gaseous Mo(PhEt)(CO) (name: carbonyl(ethylbenzene)molybdenum) was studied in B2GP-PLYP-D3(BJ)//ωB97X-D3(BJ) (remark: not checked against measurements; an electronic state is unsure), where its vertical electron affinity EA_v equals 0.57 eV.

Within r²SCAN+rVV10//rev-vdW-DF2, Ti(NH)F* dissociation into TiF* and NH* on the N/Ti-terminated TiN(100) surface (remark: the same calculation in rev-vdW-DF2 missed its lab check) is found to have an activation energy from the adsorbed reactant of 2.92 eV.

Within CCSD(T)//PBE0-D3(BJ), the gas-phase reaction Ge(NH2)2(NMe2)2 → Ge(NH2)2(NMe2) + NMe2 (remark: not checked against measurements) is found to have a bond-breaking enthalpy at 298 K of 320.1 kJ mol⁻¹.

H_O (one H on an O site) in amorphous In-Ga-Zn oxide with In:Ga:Zn = 1:4:1 (3-site average, 2 Ga + 1 Zn coordination, E_F = E_C, ½O2 and ½H2 references) was studied in HSE (remark: a learned potential made the glass; not checked against measurements), where its formation energy at charge +1 equals 3.79 eV.

Within RPBE ΔSCF on r²SCAN+rVV10 geometries, a Sn atom (bonded to 4 N, and to 2 Rh of the surface) of intact adsorbed Sn(NMe2)4 on adsorbate-free Rh (111) facet (coverage = 1.01/nm2) (remark: not checked against measurements; partly dissociated, with a bond stretched by over 18%; at best metastable, as a reacted form is lower) is found to have a core-level Sn 3d5/2 binding-energy shift (relative to Sn bonded to 4 N in gaseous Sn(NMe2)4, after adding the adsorbate-free surface's work function) of -1.31 eV.

The O_i-In_Si complex in diamond cubic silicon (space group Fd-3m, cubic) (charge 0, spin 1/2, about Cs symmetry, nucleus: Si with 1 O at 1.64 Å and 3 Si at 2.33 to 2.35 Å, 3.18 Å from the atom with the most spin) was studied in r²SCAN on HSE06 geometries (remark: the isotropic part lacks core polarization), where its ²⁹Si isotropic hf coupling (A_xx + A_yy + A_zz)/3 equals -16.9 MHz and its axial spin-dipolar term b of the ²⁹Si A-tensor (A∥ = a_iso + 2b) equals -1.90 MHz.

Within detailed balance with unit sticking on RPBE//rev-vdW-DF2, PF3 on Si-terminated RhSi(011) in the MnP structure, indexed with b < a < c (remark: the same calculation in rev-vdW-DF2 missed its lab check on binding energies) is found to have a lg(k_des/s⁻¹) at T = 200 °C of 11.2, a lg(k_des/s⁻¹) at T = 300 °C of 12.0 and a lg(k_des/s⁻¹) at T = 400 °C of 12.6.

tetragonal calcium disilicide (r²SCAN geometry) was studied in r²SCAN, where its average carrier speed at the Fermi level equals 7.59 ×10⁵ m/s.

Within transition-state theory on HSE06-D3(BJ)//r²SCAN+rVV10, the reaction [C4H9O3P]H* + MoO2Cl2 → [C4H9O3P]MoO2Cl* + HCl at a full inhibitor layer of butylphosphonic acid (bound by BuPO3H2 + OH* → PC4H10O3* + H2O; 4.7 per nm²) on a-Ta2O5 slab with 4.7 surface OH per nm² (1.27 nm² supercell, gas pressure 10 Pa) (remark: not checked against measurements; one patch of a glass that a learned potential made; the slab has a lower form; with estimated vibrations) is found to have a log10 of the net turnover frequency in s⁻¹ at 250 °C, neglecting competing reactions of -6.4, a log10 of the net turnover frequency in s⁻¹ at 400 °C, neglecting competing reactions of -5.0 and a log10 of the net turnover frequency in s⁻¹ at 550 °C, neglecting competing reactions of -4.1.

a shorted capacitor of polar (Pca21) Hf0.5Zr0.5O2 (001) between Si-ended CoSi2(001) electrodes (12 cation planes thick, ordered alloy, fluorite-type CoSi2 strained to fit the film, abrupt single-domain model, polarization counted from cubic fluorite, at the interface that the polarization points toward) was studied in r²SCAN+rVV10 (remark: not checked against measurements; the electrode is strained by up to 5.1%), where its number of contacts per unit area between film Zr and electrode Si atoms equals 15.1 per nm², its shortest contact distance between film Zr and electrode Si atoms equals 2.82 Å and its average length of interfacial contacts between Zr atoms of the film and Si atoms of the electrode equals 2.93 Å.

An N atom (bonded to 2 H and C, and to Al of the surface) of intact adsorbed MeNH2 on bare NiAl(110) (coverage 1.08 per nm²) was studied in RPBE ΔSCF on r²SCAN+rVV10 geometries (remark: its lab check passed, but had no case like this), where its N 1s BE (vs. E_F, one-point calibration to experiment) equals 400.32 eV.

Within r²SCAN, the Mo-B pair (Mo on Cu's site and interstitial B) in Cu (space group Fm-3m) (108-site supercell) is found to have a Mo–B separation in the most stable configuration found of 2.01 Å.